Task: estimate the HSE06 result for Rh incorporated on the Ga sublattice in GaP (in its lowest form at each charge) (remark: the spin is unsure; not checked against measurements).
Answer: ε(0/+1) − E_v 0.51 eV, pressure dependence of the (+1/0) level above E_V, d(E_T − E_V)/dP -16 meV/GPa and pressure coefficient of the depth of the (+1/0) charge transition level below the conduction band edge -4 meV/GPa

Task: estimate the ωB97X-D3(BJ) result for the transition state of the gas-phase ligand exchange TaH3Cp2 + Zn(C2H5)2 → TaH2(C2H5)Cp2 + ZnH(C2H5) (singlet path).
Answer: r(Zn–H) for the bond being formed 1.72 Å and MBO of the forming Zn–H bond 0.44

Q: What does LDA give for Sn-substituted Pca2₁ ZrO2, 6.25% of cation sites ((111) film at +2% biaxial strain, one quasi-random Zr30Sn2O64 cell, uniform polarization reversal with oxygen crossing the cation planes, through Pbcm) (remark: the same calculation in r2SCAN+rVV10 missed its lab check; real films switch at far lower fields)?
A: The homogeneous-switching coercive field from the path's steepest slope, forward is 14.8 MV/cm and the theoretical intrinsic coercivity from the steepest slope of the polarization-reversal path, backward is 15.9 MV/cm.

Task: estimate the r2SCAN result for Mg incorporated on the Al sublattice paired with interstitial H in rhombohedral LaAlO3 [R-3c] (in its lowest form at each charge) (remark: rough, as the host's stress is far from linear; not checked against measurements).
Answer: pressure dependence of the (0/-2) level above E_V, d(E_T − E_V)/dP 15 meV/GPa and pressure coefficient of the depth of the (0/-2) charge transition level below the conduction band edge -21 meV/GPa

Q: What does r2SCAN give for an O atom (bonded to 4 Zn; 3.20 Å from the defect) at interstitial H (charge -1; as a hydroxyl; nearest metals Zn at 2.5 Å, Zn at 2.5 Å, Zn at 2.8 Å, Zn at 2.9 Å and Ga at 3.0 Å) in amorphous Ga-Zn oxide (Ga:Zn = 1:5) (remark: such values missed their lab check; a learned potential made the glass; metals trap two of the electrons, and in HSE06 such forms are almost never as stable as charge +1; includes a lasting rearrangement of the glass)?
A: The ¹⁷O C_Q is -1.73 MHz and the asymmetry parameter η of the electric field gradient tensor is 0.89.

Task: estimate the r2SCAN result for one impact of a neutral 35 eV Ar atom on bare a-Al2O3 (incident along the normal, aimed at a point 0.1 Å from the highest atom, which is O, on a line that passes 0.10 Å from O at the top and 1.49 Å from Al 0.5 Å below the top, slab at 0 K) (remark: not checked against measurements; one trajectory, not a mean; a learned potential made the glass).
Answer: post-impact energy of the relaxed slab and all species leaving it, kinetic energy excluded, with respect to the original slab and the isolated projectile 1.79 eV

Task: estimate the HSE06 result for C_O with added H near the a-HfO2/a-InGaZnO4 interface (6.7 Å into the amorphous InGaZnO4 from interface 1) (remark: one site in one model; one charge is only metastable; the glass itself may hold the carrier; the passivant doesn't stay bonded at the defect; includes a wider rearrangement of the stack; an unsure charge correction; its depth differs with its charge; this method missed its lab check).
Answer: E(+3/+2) − E_V, with E_V of amorphous InGaZnO4 3.14 eV

Task: estimate the RPBE//rev-vdW-DF2 result for the reaction Ta(CH3)3Cl2* → Ta(CH2)(CH3)2Cl2* + H* on Al-terminated Al3Ta(110) precovered with 5.0 C2H5 per nm² (1.4 nm² cell) (remark: the layer rearranges into a higher form than its reference, and a lower one may exist; a lower path may have been missed; the reactant is unbound in this method, so this means little).
Answer: activation energy (E_a) relative to the adsorbed reactant state 3.47 eV

Task: estimate the HSE06 result for F on N's site with added H near the interface of Al2O3 on GaN(0001) (0.4 Å into the GaN from interface 1, the Ga face, (0001), of GaN against Al2O3) (remark: one site in one model; includes a wider rearrangement of the stack; not checked against measurements).
Answer: energy gain on capture of a free H atom (positive if bound) without change of the charge state 0 1.17 eV, energy gain on capture of a free H atom (positive if bound) without change of the charge state -1 2.30 eV and E_bind(H) (isolated-atom reference, exothermic positive, E_F = E_CBM of GaN) 1.81 eV

Task: estimate the HSE06 ΔSCF on r2SCAN+rVV10 geometries result for a Cl atom (in Cl5Ta; bonded to Ta, and to Si of the surface) of reacted TaCl5 (inserted into a surface Si-O bond) on dried amorphous SiO2, with strained, exposed Si and 1.4 free OH per nm² (coverage 0.69 per nm²) (remark: not checked against measurements; one small patch, and a learned potential made the glass; the surface is metastable, as it has a lower form; other products may be lower).
Answer: Cl 2p3/2 core-electron binding-energy shift relative to molecular TaCl5 in the gas phase, Cl bound to Ta, mean over 5 atoms 0.17 eV

Q: What does ωB97M-V/SMD//B3LYP-D4 give for the aqueous cleavage of the Si-N bond of Si(NH2)3-NH2 (a cluster model of silicon nitride) by F⁻ (6 further explicit waters, etchant at 1 mol/L, associative path) (remark: this method missed its lab check; ωB97M-V's Si-N barriers are far below those from measured etch rates)?
A: The ΔG‡ at 25 °C (maximum rise in G from the reactants or any prior minimum) is 44.3 kJ mol⁻¹, the log10 of the reaction rate per bond in 1/s from the Eyring equation at 25 °C with 1 M etchant is 5.0 and the decimal logarithm of the second-order Eyring rate coefficient per bond in dm³ mol⁻¹ s⁻¹ at 25 °C and infinite dilution is 5.0.

Task: estimate the r2SCAN result for Be incorporated on the Mg sublattice in orthorhombic MgZnO2 [Pmc2_1] (an ordered alloy).
Answer: beryllium Bader net charge at a total defect charge of 0 1.77 e

Q: What does rev-vdW-DF2 give for CH2 on Al/Rh-terminated RhAl(110) with 5.9 preadsorbed Al(CH3) per nm² (1.01 nm² cell) (remark: this method missed its lab check on clean surfaces)?
A: The formation energy relative to CH4(g) and H2(g) is 1.98 eV and the change in adsorption energy relative to the clean surface (positive = weaker binding) is 0.69 eV.

Q: What does RPBE on r2SCAN geometries give for amorphous MoN with one Mo atom replaced by Sn (mean over sites) (remark: not checked against measurements; a learned potential made the glass; sites were chosen for an easy hop of the host's atom)?
A: The solute–vacancy binding energy for an adjacent Mo vacancy (positive = attraction) is 0.72 eV.

Task: estimate the LC-ωPBE-D3(BJ)/SMD//B3LYP-D4 result for acid hydrolysis of the Ge–O bond in the GeO2 cluster model Ge(OH)3-OGe(OH)3 by aqueous H3O⁺ (4 further explicit waters, etchant at 1 mol/L, associative path) (remark: this method missed its lab check; probably too high, as the hydronium must stay beside the bond).
Answer: complexation free energy at 25 °C (reactant complex minus separated reactants) 19.2 kJ mol⁻¹, ΔG‡(TS1) vs. separated reactants (Ge–O formation, 25 °C) 45.2 kJ mol⁻¹, Gibbs free energy at 25 °C of adduct intermediate Int1 referenced to the infinitely separated reactants 40.0 kJ mol⁻¹, Gibbs energy ΔG of the 2nd intermediate (addition complex) relative to the infinitely separated reactants at 25 °C 42.7 kJ mol⁻¹, relative Gibbs energy of intermediate 3 (adduct, 25 °C, separated reactants = 0) 48.4 kJ mol⁻¹ and Gibbs free energy of the fourth transition state (Ge-O bond cleavage) relative to the separated reactants at 25 °C 50.5 kJ mol⁻¹

Q: What does HISS give for the Ge interstitial near the interface between HfO2/SiO2 and Si0.75Ge0.25(001) strained to Si (0.9 Å into the Si0.75Ge0.25 from interface 4, the lower (001) face of Si0.75Ge0.25 against SiO2, bonded to 3 O at charge +2, bonded to 2 Si at charge -1, Fermi level at the VBM of Si0.75Ge0.25, against Ge) (remark: one site in one model; its depth differs with its charge; not checked against measurements)?
A: The ΔH_f (q = +2) is 2.36 eV.

Q: What does r2SCAN+rVV10 give for the reaction As-Se + HCl → As-Cl + H-Se of one molecule with one As-Se bond in amorphous As2Se3 (at one 2.42 Å bond picked as typical, with the attacked As bonded to 3 Se, and the leaving Se to 2 As at an angle of 100° to the bond) (remark: a learned potential made the glass)?
A: The zero-point contribution to the precursor-state energy (referenced to the gas-phase molecule and pristine glass) is 0.04 eV and the ZPE correction to the reaction energy (from the gas-phase molecule and pristine glass) is 0.05 eV.

Q: What does DD-PBE0 on HSE06 geometries give for Hf on La's site next to a vacancy of La in hexagonal La2O3 [P-3m1] (charge -3, spin 1/2, about C1 symmetry, nucleus: La with 7 O at 2.32 to 2.90 Å, 3.75 Å from the atom with the most spin) (remark: not fully relaxed; probably depends on the cell's size; the isotropic part lacks core polarization)?
A: The isotropic HFCC for lanthanum-139 is 34.5 MHz and the anisotropic HF constant b of ¹³⁹La (defined by A∥ = a + 2b) is 5.24 MHz.

Q: What does r2SCAN give for an O vacancy with added H near the interface of amorphous ZrO2 on amorphous Al2O3 (0.9 Å into the amorphous Al2O3 from interface 1) (remark: one site in one model; shallow levels aren't counted; the passivant doesn't stay bonded at the defect; a nearby site is lower; a lower state of another sort isn't counted; includes a wider rearrangement of the stack; its depth differs with its charge)?
A: The equilibrium charge state for E_F = E_VBM of a-ZrO2 is 3 e and the stable charge q with the Fermi energy at the amorphous ZrO2 conduction-band edge is 0.00 e.

Task: estimate the HSE06 result for F added to a threefold-coordinated C atom (bonded to three Si) near the interface of SiO2 with the polar surfaces of 4H-SiC (model 2) (1.0 Å into the 4H-SiC from interface 2, the C face, (000-1), of 4H-SiC against SiO2) (remark: one site in one model; the site was built around H, so may be tight; a lower structure may be missing; not checked against measurements).
Answer: passivation reaction energy referenced to F2 molecules, with the Fermi level at midgap of 4H-SiC (negative = exothermic) -2.69 eV and passivation ΔE (exothermic negative) for reaction with HF giving off 1/2 H2, Fermi level at gap center of 4H-SiC 0.21 eV

Q: What does optB88-vdW//rev-vdW-DF2 give for the reaction MoCp2Cl2* → Mo(cyclo[CCHCHCHCH])CpCl2* + H* on Mo(110) precovered with 5.7 CH3 per nm² (1.75 nm² cell) (remark: the same calculation in rev-vdW-DF2 missed its lab check on clean surfaces' barriers; any barrier to entering the layer is left out)?
A: The transition-state energy relative to the gas-phase reactant is -0.91 eV.

Task: estimate the G0W0@ωB97X-D3(BJ)//ωB97X-D3(BJ) result for gaseous B(CH2tBu)Cl2 (name: dichloro(neopentyl)borane).
Answer: IE of occupied level 13, numbered from the top with degenerate levels merged 16.9 eV and IE of occupied level 14, numbered from the top with degenerate levels merged 18.2 eV

Task: estimate the r2SCAN on HSE06 geometries result for F incorporated on the O sublattice paired with antisite Si on the Hf sublattice in tetragonal HfSiO4 [I4_1/amd] (charge +2, spin 1/2, about C1 symmetry, nucleus: O with 1 Si at 1.57 Å and 1 Hf at 2.06 Å, 2.55 Å from the atom with the most spin) (remark: in a test radical the isotropic part was over 25% off the all-electron value).
Answer: ¹⁷O A_iso -21.6 MHz and A_dip(¹⁷O) (A∥ = A_iso + 2A_dip) -21.1 MHz

Task: estimate the RPBE at r2SCAN's lattice result for C incorporated on the N sublattice paired with Ti incorporated on the Al sublattice in AlN (charge 0, C3v symmetry).
Answer: length of the defect's C-Ti bond 1.903 Å

Q: What does r2SCAN give for cubic AlAs [F-43m] (in shear on (111) along [-1-12], other stresses relaxed) (remark: past the first instability in r2SCAN)?
A: The shear-induced dilatation at 31.5% shear strain is -1.3 % and the shear-induced dilatation at 35% shear strain is -1.5 %.

Q: What does transition-state theory on r2SCAN+rVV10 give for a single Zn adatom at an A step (with a square microfacet) of Zn(0001) (remark: this method missed its lab check on barriers; the prefactor is assumed, and may be tenfold off)?
A: The step-edge exchange rate per path for adatom descent at 25 °C is 5.6e+09 s⁻¹ and the step-edge exchange rate per path for adatom descent at 100 °C is 1.5e+10 s⁻¹.

Task: estimate the LAK + defect scattering theory result for interstitial H paired with a Zr monovacancy in orthorhombic ZrSi2 [Cmcm] (remark: not checked against measurements).
Answer: direction-averaged residual resistivity per atomic percent in the dilute limit 37.0 μΩ cm per at.%

Q: What does RPBE//rev-vdW-DF2 give for SiCl4 adsorbed on Co/Si-terminated CoSi(100) precovered with 6.8 Cl per nm² (1.17 nm² cell) (remark: the same calculation in rev-vdW-DF2 missed its lab check on clean surfaces)?
A: The surface binding energy of the adsorbate, E_b (negative if bound) is 0.28 eV.

Task: estimate the LAK on r2SCAN geometries result for a Ga atom (neighbours O at 1.90, 1.94, 1.95, 2.17 and 2.33 Å; H at 1.58 Å; nearest metal Ga at 2.96 Å; 1.58 Å from the defect) at an O vacancy holding one H (charge -1; as H on metal; the missing O was bonded to 4 Ga; nearest metals Ga at 1.4 Å, Ga at 1.8 Å, Ga at 2.3 Å, Ga at 2.5 Å and Ga at 3.3 Å) in amorphous InGaO_x (In/Ga = 1/5) (remark: such values missed their lab check; a learned potential made the glass; it may ionize in a larger cell; metals trap two of the electrons, and in HSE06 such forms are almost never as stable as charge +1).
Answer: ⁷¹Ga quadrupole coupling constant (C_Q) -33.2 MHz and asymmetry parameter η of the electric field gradient tensor 0.08

Task: estimate the PBEsol on HSE06 geometries result for Be at a substitutional site paired with Mg at a substitutional site in cubic C [Fd-3m] (charge +1, spin 1/2, about Cs symmetry, nucleus: C with 4 C at 1.53 to 1.55 Å, 2.37 Å from the atom with the most spin, mean of 2 alike).
Answer: carbon-13 contact hyperfine coupling 15.8 MHz, axial component b of the carbon-13 hyperfine tensor (A∥ = a + 2b) 3.62 MHz and spin density integrated over the atom's Voronoi cell 0.026 electrons

Task: estimate the RPBE on rescaled r2SCAN geometries result for (111) cleavage through a layer of substitutional Ru on Ir sites in cubic Ir [Fm-3m] (3.91 Ru per nm² or 1 per 4 primitive cells of the plane, neutral cell, cut between atomic planes 2.22 Å apart) (remark: not checked against measurements; may be of another magnetic state).
Answer: rigid ΔW_sep per Ru atom (doped minus pure crystal) 0.31 eV, σ_max of the rigid traction–separation curve (estimated at the r²SCAN peak position) 38.3 GPa and relative change in peak traction compared with the pure crystal, estimated at the r2SCAN peak opening 2.6 %

Task: estimate the RPBE result for a single In adatom on the Re(0001) surface (remark: the same calculation in r2SCAN+rVV10 missed its lab check on barriers).
Answer: hopping barrier along the easiest diffusion direction 0.071 eV